Mg$_2$Ca$_3$Li$_6$O$_8$ in R$\bar{3}$m, no. 166
functional: DFT (r2SCAN)
computed band-gap energy: 5.2 eV

ordered Y$_2$MgSe$_{1.5}$S$_{2.5}$ in R3m, no. 160
functional: DFT (r2SCAN)
computed band-gap energy: 2.0 eV

double perovskite GaAgCs$_2$Br$_6$ in Fm$\bar{3}$m, no. 225
functional: hybrid DFT (HSE06)
computed band-gap energy: 1.1 eV

OsZrSe in F$\bar{4}$3m, no. 216
functional: r2SCAN+rVV10
computed band-gap energy: 0.0 eV

MgTeO3 in R3c
functional: hybrid DFT (HSE06)
computed band-gap energy: 2.6 eV

ordered Rb$_{0.5}$Na$_{0.5}$InTe$_2$ in I422, no. 97
functional: DFT (r2SCAN)
computed band-gap energy: 1.3 eV

K3La2Ir2O12 in P-4
functional: DFT (r2SCAN)
computed band-gap energy: 0.0 eV

Zn$_2$HgF$_6$ in C2/m, no. 12
functional: hybrid DFT (HSE06)
computed band-gap energy: 4.0 eV

Na$_2$KSb in Fm$\bar{3}$m, no. 225
functional: HSEsol
computed band-gap energy: 1.4 eV
experimental value: band gap 1.0 eV (cubic, p-type photocathode)

Cd$_4$Zr$_2$O in P$\bar{3}$m1, no. 164
functional: hybrid DFT (HSE06)
computed band-gap energy: 0.0 eV

caesium manganese fluoride in P6$_3$/mmc, no. 194
functional: r2SCAN+U
computed band-gap energy: 4.3 eV

Ir$_2$Ta$_2$B$_5$ in P$\bar{6}$m2, no. 187, treated as non-magnetic
functional: DFT-PBE
computed band-gap energy: 0.0 eV

MnCr$_2$V$_3$O$_{12}$H$_6$ in P1, no. 1
functional: DFT (r2SCAN)
computed band-gap energy: 0.2 eV

SrBa$_2$I$_3$Br$_3$ in P$\bar{6}$, no. 174
functional: r2SCAN+rVV10
computed band-gap energy: 4.0 eV

RbMgO$_6$ in R$\bar{3}$, no. 148
functional: DFT (r2SCAN)
computed band-gap energy: 0.7 eV

CsSbP$_2$O$_8$ in P$\bar{3}$, no. 147
functional: hybrid DFT (HSE06)
computed band-gap energy: 5.3 eV